formula & symmetry & case & experiment & method & remark & result \\
\hline
ordered PdTe0.5Se1.5 & Pc & - & - & rev-vdW-DF2 & - & d_min(Te–first shell) 2.658 Å; d_max from Te to its first coordination shell 2.717 Å \\
R8 silicon & R-3 & - & Si (Fd-3m): density 2.3 g/cm³ (298 K, rounded value) & r2SCAN meta-GGA & - & mass per unit volume 2.570 g cm⁻³; average nearest-neighbor distance 2.350 Å; unit-cell edge length a 9.424 Å; lattice parameter c 5.662 Å; average Si-site bond length (4 nearest neighbors) 2.375 Å \\
MgCd5Se3Te3 & P3m1 & - & - & DFT (PBE) & - & calculated Eg 0.5 eV \\
La2MnNiO6 & Fm-3m & - & La2MnNiO6 (double perovskite, P21/c): saturation moment per atom 0.496 μB (ceramic, low temperature) & revPBE & - & net spin moment 0.5 μB per atom \\
purple plague (AuAl2) & Fm-3m & - & - & DFT (PBE) & - & average DOS within approximately ±0.2 eV of the Fermi level 0.306 states/eV per atom; average band velocity magnitude at EF 11.01 10⁵ m/s \\
In2AlBZrO6 & R3m & - & - & DFT (PBEsol) & doubtful: it relaxed to a cell whose proportions differ from the given one's by over 8% & cell volume per atom 13 A^3/atom \\
LiAuO & I4/mmm & - & - & revPBE+D3(BJ)+U & - & mh* (harmonic average over directions) 1.827 m_0 \\
α-BeCl2 & Ibam & +2.4% biaxial strain in the (001) plane & - & rVV10 & - & electron band mass 0.42 m_0 \\